{"formula": "Cd3 Hg1 S3 Se1", "sg": "Pm, No. 6", "case": "+3% [001] uniaxial strain, lateral dimensions fixed", "xc": "PBEsol", "remark": "doubtful: the gap is so narrow that the bands may be inverted", "electron band mass [m₀]": 0.05}
{"formula": "Ga4SeS3", "sg": "P3m1", "case": "+0.8% biaxial strain in the (0001) plane", "xc": "PBE+D3(BJ)", "electron band mass [m₀]": 0.17}
{"formula": "As1 B4 N3", "sg": "P-6m2, No. 187", "xc": "rev-vdW-DF2", "electron band mass [m₀]": 0.07}
{"formula": "Al3 In2 N8 Sc3", "sg": "Pm, No. 6", "case": "lattice fixed to that of In2Ga3Al3N8", "xc": "PBE", "electron band mass [m₀]": 0.35}
{"formula": "CsSr2AsI2", "sg": "P-6m2", "xc": "PBEsol", "electron band mass [m₀]": 0.26}
{"formula": "In1 N8 Sc7", "sg": "C2/m, No. 12", "case": "biaxially strained by -1% in the (010) plane", "xc": "r²SCAN+D3(BJ)-ATM", "electron band mass [m₀]": 0.31}
{"formula": "O7 Sc2 Si1 Zr1", "sg": "Cm, No. 8", "xc": "PBE", "electron band mass [m₀]": 2.17}
{"formula": "Ba2 Hf1 O6 Zr1", "sg": "P4/mmm, No. 123", "case": "biaxially strained by -1.6% in the (110) plane", "xc": "PBE", "electron band mass [m₀]": 0.50}
{"formula": "Br1 Cl1 Cs1 I1 Sn1", "sg": "P4/mmm, No. 123", "case": "uniaxial strain ε = -2.4% along [100]", "xc": "r2SCAN", "remark": "doubtful: the gap is so narrow that the bands may be inverted", "electron band mass [m₀]": 0.07}
{"formula": "PbZnTe2", "sg": "P63mc", "xc": "PBE", "electron band mass [m₀]": 0.22}
{"formula": "Ge1 Se2 Sn1", "sg": "Pmn21, No. 31", "case": "(010) plane strained biaxially by +1.6%, remaining dimensions unchanged", "xc": "WC", "electron band mass [m₀]": 0.28}
{"formula": "Al2 As2 In1 P1", "sg": "I-4m2, No. 119", "case": "at 2 GPa", "xc": "TPSS", "remark": "doubtful", "electron band mass [m₀]": 0.15}
{"formula": "defect chalcopyrite CdAl2S4", "xc": "WC", "electron band mass [m₀]": 0.26}
{"formula": "Mg2 N5 P3 Si4 Zn2", "sg": "P1, No. 1", "xc": "PBE", "electron band mass [m₀]": 0.61}
{"formula": "Hf3 S5 Se3 Zr1", "sg": "Pm, No. 6", "case": "+4.5% [100] uniaxial strain, lateral dimensions fixed", "xc": "GLLB-SC", "electron band mass [m₀]": 0.59}
{"formula": "double perovskite Cs2NaInCl6", "case": "biaxially strained by +0.8% in the (001) plane", "xc": "optB88-vdW", "electron band mass [m₀]": 0.44}